Compound	Space group	Case	Theory	Result
A15 Ta3Ge	-	neutral point defect V_Ge, 32 atoms per supercell	r2SCAN	average outward displacement of the defect's nearest neighbors 0.027 Å; maximum change in position of a host atom 0.030 Å
Ti3TlC	Pm-3m	neutral point defect V_C, 35 atoms per supercell	PBEsol	density of states within about 0.4 eV of the Fermi energy 0.907 states/eV per atom
SnSiO4	P21	-	PBE+D3(BJ)	calculated E_gap 2.51 eV
HfZrO4	Pc	(010) facet, film 5.3 angstroms in thickness	PBEsol	ionization energy 7.10 eV
InAl3C3	P-6m2	Sn substituting for Al (4-fold site), 16.7% Sn	PBEsol	density of states within about 0.4 eV of the Fermi energy 0.209 states/eV per atom
SnCuO2	Cm	2D sheet, number of layers: 1	r2SCAN+rVV10	cleavage energy Ecl 0.47 J/m2
BaZn2P2	I4/mmm	(100) facet, film 7.9 angstroms in thickness	r2SCAN	average nearest-neighbor distance 2.532 Å; film thickness measured between the outermost atomic centers 6.332 Å; closest atom–atom distance 2.296 Å
MnBi2Se2Te2	R-3m	2D sheet, 2-layer slab	LDA	largest local magnetic moment (spin contribution) 4.656 Bohr magnetons